{"formula": "the gas-phase silylation Rh(acac)(cod) + SiH2Cl2 → Rh(SiHCl2)(cod) + Hacac", "case": "Hacac: acetylacetone (enol), acac: acetylacetonate, cod: 1,5-cyclooctadiene", "xc": "ωB97X-D3(BJ)", "remark": "an atom bridges the metal and another atom in the product", "r(Rh–Si) for the bond formed in the first product [angstrom]": 2.24, "Rh–Si Mayer bond order in the first product (new bond)": 0.90, "Rh Hirshfeld charge (first product) [e]": 0.14}